Pb$_{2}$SeTe (11$\bar{2}$0) (space group R$\bar{3}$m, No. 166), 4.5 Å slab | DFT (PBEsol) | EA 3.51 eV
CdI2-type hafnium disulfide, sheet, 1-layer-thick film | optB88-vdW | EA 5.32 eV
GeSiO$_{4}$ (110) (space group I4$_{1}$md, No. 109), 4.3 Å slab | PBEsol+D3(BJ) | EA 5.44 eV
α-zinc diphosphide (001), 9.2 Å slab | PW91 | EA 3.64 eV
Hf2S2SeTe (space group Pm), sheet, 1 layer | r2SCAN+D3(BJ) | EA 4.80 eV
In$_{2}$AlGaSe$_{2}$Te$_{2}$ (space group Pm, No. 6), sheet, 1-layer-thick film | PBE+D3(BJ) (remark: doubtful) | EA 4.44 eV
BiSb$_{3}$S$_{3}$Te$_{3}$ (space group Cm, No. 8), sheet, 2 ML | revPBE+D3(BJ) (remark: doubtful) | EA 5.45 eV
InAlPAs (11$\bar{2}$0) (space group P3m1, No. 156), 8.1 Å slab | DFT (PBEsol) | EA 3.92 eV
CdSiN2 (space group R3m), (11-20) surface, 6.3 Å film | WC | EA 4.44 eV
yttrium fluoride (YF$_{3}$) (space group P$\bar{3}$m1, No. 164), (10$\bar{1}$0) face, 17.0 Å slab | PBE0@PBE | EA 0.97 eV
InSbSeTe$_{2}$ (space group R3m, No. 160), sheet, 1-layer-thick film | revPBE+D3(BJ) (remark: doubtful) | EA 4.77 eV
alpha-Ga2O3 (space group R-3c), (0001) surface, 9.1 Å film | DFT-LDA | EA 4.65 eV [measured: Ga2O3 (C2/m): electron affinity = 4 eV]